When a Si dangling bond (backed by three C) near the interface of nitrided SiO2 on the polar faces of 4H-SiC (0.7 Å into the 4H-SiC from interface 1, the Si face, (0001), of 4H-SiC against nitrided SiO2, total charge 0, reaction: Si• + H2 → Si-H + H) is calculated with HISS + transition-state theory with a kT/h prefactor (remark: one path at one site in one model; the same calculation in HSE06 missed its lab check), the log10(kf/s⁻¹) with zero-point energy correction at 125 °C is 6.7 and the log10(kf/s⁻¹) with zero-point energy correction at 400 °C is 9.4.
We ran rev-vdW-DF2 on the elementary reaction Ta(NH2)F* + H* → Ta(NH2)* + HF* on ε-TaN(10-11) with N termination (remark: freeing the products takes more than this barrier; a much lower path may exist; a reactant or product has no intact minimum) and found that its breaking Ta-F bond distance at the TS is 3.51 angstrom, its r(F···H) of the newly forming bond in the transition structure is 0.99 angstrom, its absolute value of the transition-state imaginary frequency, frozen slab is 61 cm-1, its net adsorbate charge at the transition state from Bader analysis is 0.83 e and its ZPE correction to the forward barrier is -0.01 eV.
We ran r2SCAN+rVV10 on adsorbed NH on alpha-cristobalite SiO2(101), 4.9 single SiOH/nm² (coverage 0.61 per nm², reacted: NH2 (with H from the surface, on O)) (remark: this method missed its lab check; other products may be lower) and found that its reactive adsorption energy from the gas (negative if exothermic) is -1.95 eV.
We ran ωB97M-V/SMD//B3LYP-D4 on aqueous-phase Si-N cleavage by HF + AcOH in Si(OH)3-NHSiH3 (SiN cluster model) (associative route in 1 M pre-associated etchant with 3 extra explicit solvent waters) (remark: this method missed its lab check) and found that its electronic energy ΔE of the prereaction complex referenced to the free reactants is -44.7 kJ/mol, its electronic energy of TS1 (Si–F bond formation) relative to the isolated reactants is -30.1 kJ/mol, its relative electronic energy of the adduct intermediate (separated reactants set to zero) is -90.0 kJ/mol, its electronic energy of the second transition state (Si–N bond breaking) with respect to the isolated reactants is -81.2 kJ/mol and its E_elec(PC) rel. to isolated reactants is -113.0 kJ/mol.
We ran r2SCAN+rVV10 on a Si atom (bonded to N and 3 C; one of 2 alike) of intact adsorbed SiMe3(NHSiMe3) on Mo(110) (clean surface) (at a coverage of 0.89/nm²) and found that its internuclear distance of the silicon-nitrogen bond is 1.79 angstrom, its smallest bonded Si–C distance is 1.86 angstrom, its length of the longest silicon–carbon bond is 1.88 angstrom and its height h above the top non-H atom of the adsorbate-free slab is 3.6 angstrom.
When a vacancy of N in wurtzite GaN [P63mc] (net spin 0 μB at charge +1 and 1 μB at charge 0) is calculated with HSE06, the ΔQ in the one-dimensional configuration coordinate diagram (+1/0) is 2.92 amu^½ Å and the largest single-atom relaxation between charge states +1 and 0 is 0.16 angstrom.
We ran transition-state theory with Eckart tunneling on ωB97M-V//ωB97X-D3(BJ) on the exchange reaction In(CH3)3(g) + BCl3(g) → In(CH3)2Cl(g) + BCl2CH3(g) (remark: not checked against measurements) and found that its log₁₀ of the rate coefficient in cm³ molecule⁻¹ s⁻¹ at 100 °C in the high-pressure limit is -18.1, its log₁₀ of the rate coefficient in cm³ molecule⁻¹ s⁻¹ at 200 °C in the high-pressure limit is -17.5, its log₁₀ of the rate coefficient in cm³ molecule⁻¹ s⁻¹ at 300 °C in the high-pressure limit is -17.0 and its log₁₀ of the rate coefficient in cm³ molecule⁻¹ s⁻¹ at 400 °C in the high-pressure limit is -16.6.
We ran LDA on Ca-Ti co-doped wurtzite GaN with 16.7% Ca and 16.7% Ti on the cation sites ((0001) film, equibiaxial strain +2%, one SQS realization (Ga32Ca8Ti8N48), single polarization domain) (remark: not checked against measurements) and found that its piezoelectric constant e33 is 1.67 C/m2, its piezoelectric constant e31 is -0.31 C/m2, its piezoelectric constant e15 is -0.18 C/m2 and its effective thin-film piezoelectric coefficient e31,f is -1.15 C/m2.
When the process e⁻ + Pt(CO)2 → Pt(CO)⁻ + CO (DEA, gas phase) is calculated with PBE0-D3(BJ)//ωB97X-D3(BJ) (remark: not checked against measurements), the minimum energy thermochemically required for the reaction at 0 K is 1.05 eV.
We ran RPBE-D3//r2SCAN+rVV10 on atomic Cl adsorbed on hydroxylated α-Al2O3(0001), with 5.1 terminal OH and 5.1 bridging OH per nm² (coverage 0.73 per nm²) (remark: not checked against measurements) and found that its adsorption energy (negative if bound) is -0.95 eV and its E_ads (vs. ½ Cl2) is 0.35 eV.
When HCl-treated amorphous HfO2 with 6.7 HCl/nm² adsorbed on a surface that started with 6.7 OH/nm² (A = 1.20 nm² per surface cell) is calculated with r2SCAN+rVV10 (remark: a rebuilt layer, which a real surface needn't reach; from a provisional projection; one patch of a glass that a learned potential made), the arithmetic mean of the H-O ICOHP over added H atoms bonded to 1 O is -8.83 eV and the average H–O ICOBI of added H atoms coordinated to 1 O is 0.72.
We ran rev-vdW-DF2 on Al(CH3)I* ⟶ Al(CH3)* + I* at the Al-terminated (110) facet of γ-phase TiAl (remark: this method missed its lab check) and found that its ETS − EIS, with the adsorbed reactant as initial state is 0.01 eV.
We ran B2GP-PLYP-D3(BJ)//ωB97X-D3(BJ) on the gas-phase dissociative ionization e⁻ + SnH3(OSiMe3) → SnH3 + OSiMe3⁺ (rearranged) + 2 e⁻ (remark: not checked against measurements) and found that its minimum energy thermochemically required for the reaction at 0 K is 10.06 eV.
When a Mo atom (in ClMoO2; bonded to 2 O and Cl, and to Ge of the surface) of reacted MoO2Cl2 (split into ClMoO2 (on Ge and Si) and Cl (on Si)) on bare Si0.5Ge0.5(100), with buckled dimers (p(2×2)) (coverage 0.82 per nm²) is calculated with r2SCAN+rVV10 (remark: one random arrangement of the alloy; other products may be lower), the smallest bonded Mo–O distance is 1.67 angstrom, the length of the longest molybdenum–oxygen bond is 1.90 angstrom, the internuclear distance of the molybdenum-chlorine bond is 2.24 angstrom, the molybdenum–germanium bond distance to the surface is 2.45 angstrom and the height h above the top non-H atom of the adsorbate-free slab is 1.5 angstrom.
When CH3I* on Si-terminated C54-TiSi2(111) is calculated with optB88-vdW//rev-vdW-DF2 (remark: the same calculation in rev-vdW-DF2 missed its lab check on binding energies), the harmonic Gibbs free energy of adsorption at 10 Pa and 200 °C is 0.55 eV, the harmonic Gibbs free energy of adsorption at 10 Pa and 300 °C is 0.77 eV and the harmonic Gibbs free energy of adsorption at 10 Pa and 400 °C is 0.99 eV.
We ran HSE06 on r2SCAN+rVV10 geometries on antipolar Pbca-Hf0.5Zr0.5O2 with 9.38% of the host cations replaced by germanium (zero stress, one Zr15Hf14Ge3O64 special quasirandom structure (SQS)) (remark: not checked against measurements) and found that its calculated bandgap (counting any defect levels) is 5.03 eV.
We ran PBEsol + dilute-defect thermodynamics on a lithium-site vacancy (V_{Li}) in Al3Li [Pm-3m, No. 221] (remark: not checked against measurements; defects are too plentiful for the dilute model) and found that its low-T effective defect formation energy, E_f^eff, for the on-stoichiometry crystal is 0.66 eV.
We ran r2SCAN on a single interstitial Ti atom in a-W36Si14N50 (inserted into the largest voids, then relaxed, average over sites) (remark: this method missed its lab check; a learned potential made the glass; some hops don't start from their lowest state; the glass settled further at some sites; other atoms move most in some hops; single hops understate the barrier to diffusion) and found that its migration barrier of the lowest-energy single hop, relative to its starting site is 1.42 eV and its E_sol(TS) of the lowest-barrier hop, ref. bulk Ti is -0.94 eV.
When the gas-phase abstraction Ir(acac)(CO)2 + H → Ir(CH3C(O)CHC(CH2)O)(CO)2 + H2 (acac: acetylacetonate) is calculated with transition-state theory with Eckart tunneling on ωB97M-V//ωB97X-D3(BJ) (remark: not checked against measurements), the log₁₀ of the rate coefficient in cm³ molecule⁻¹ s⁻¹ at 100 °C in the high-pressure limit is -14.6, the log₁₀ of the rate coefficient in cm³ molecule⁻¹ s⁻¹ at 200 °C in the high-pressure limit is -13.8, the log₁₀ of the rate coefficient in cm³ molecule⁻¹ s⁻¹ at 300 °C in the high-pressure limit is -13.2 and the log₁₀ of the rate coefficient in cm³ molecule⁻¹ s⁻¹ at 400 °C in the high-pressure limit is -12.7.
We ran BEEF-vdW on rev-vdW-DF2 geometries on an ordered monolayer of the phosphonic acid C11H25O3P (R-PO(OH)2 → RPO3H* + ½ H2, R = undecyl) on unmodified copper (100) (surface density 5.26 molecules per nm², 2 in each cell) (remark: not checked against measurements) and found that its bare-substrate work function is 4.73 eV.
We ran r2SCAN on r2SCAN+rVV10 geometries on a surface Al atom (bonded to 6 Ru and 4 Al, and to Cl of the adsorbate; level with the adsorbate-free surface's top heavy atom) beside reacted BCl3 (split into BCl2 (on Ru) and Cl (on Al and Ru)) on RuAl(110) (clean surface) (at a coverage of 1.00/nm²) (remark: other products may be lower) and found that its ground-state Bader charge of Al is 1.99 e and its Bader atomic charge q(Al) in the core-hole final state, hole charge counted is 0.65 e.
We ran r2SCAN+rVV10 on polar orthorhombic (Pca21) ZrO2 with Al on 6.25% of the cation sites and F on 3.12% of the anion sites (stress-free, one quasi-random Zr30Al2O62F2 cell, uniform polarization reversal through the tetragonal structure) and found that its average anion displacement relative to the cations is 0.493 angstrom and its mean effective charge of an anion over its switching displacement is -1.89 e.
When the initial uptake of bis(tert-butylimido)bis(dimethylamido)molybdenum after the inhibitor ethanol (100 Pa; a layer with a one-molecule gap in each cell wherever it stays) on bare Mo(110) versus amorphous Si3N4 with 4.3 NH2 and 4.3 NH per nm² (precursor at 10 Pa) is calculated with transition-state theory on rev-vdW-DF2//r2SCAN+rVV10 (no better than guessing on published processes) (remark: this method missed its lab check on sticking probabilities; first steps on ideal surfaces, not a film's selectivity; one patch of a glass that a learned potential made; the slab has a lower form; this approach missed its lab check on selectivity; uptake on Mo(110) is rough; uptake on Si3N4 is rough), the log10[uptake rate on Mo(110) / uptake rate on Si3N4] at 150 °C is -26.1, the log10[uptake rate on Mo(110) / uptake rate on Si3N4] at 250 °C is -21.6 and the log10[uptake rate on Mo(110) / uptake rate on Si3N4] at 350 °C is -18.7.
When the recoil ejection of Cl from the surface of initially bare Si(100), with buckled dimers (p(2×2)), then modified (added HCl: 5.1 per nm²) (kick along the outward normal to the Cl atom, which has 1 Cl-Si bond to the surface and is outermost, 1.18 nm² cell at 0 K, one trajectory after a recoil of 5.14 eV) is calculated with r2SCAN molecular dynamics, the peak restoring force on Cl is 2.75 eV/Å, the vertical rise Δz of Cl at maximum force is 0.60 angstrom, the ejection angle from the surface normal as the Cl clears the surface is 10 degrees, the kinetic energy of the outgoing chlorine atom transverse to the surface normal as it comes free is 0.02 eV, the total kinetic energy of the slab atoms at the moment the Cl comes clear is 0.30 eV and the max atomic displacement (slab atoms, at the time of Cl escape) is 1.72 angstrom.